Formula; System; Method; Computed largest Eg near the Fermi energy [eV]; Computed E_LUMO − E_HOMO [eV]
ordered BiSbS₁.₅Te₁.₅; substitutional Pb impurity at the Sb site (site 1 of 2) in a sheet, 1 out of 4; HSE; 0.917; 0.000